Simulation summary

the reaction Hf(cyclo[CCHCHCHCH])Cp(NH)Cl* → Hf(cyclo[CCHCHCHCH])Cp(NH)* + Cl* on Hf/N-terminated HfN(100) was studied in r2SCAN+rVV10//rev-vdW-DF2 (remark: the same calculation in rev-vdW-DF2 missed its lab check), where its energy barrier for the surface reaction from the adsorbed initial state equals 0.94 eV.
Within RPBE//rev-vdW-DF2, the reaction Rh(acac)(cod)* → Rh(cyclo[CH2CH2CHCHCH2CHCHCH])(acac)* + H* on Rh(211) precovered with 5.6 CH3 per nm² (1.78 nm² cell, acac: acetylacetonate, cod: 1,5-cyclooctadiene) is found to have an E_TS relative to the gas-phase reactant of 5.28 eV.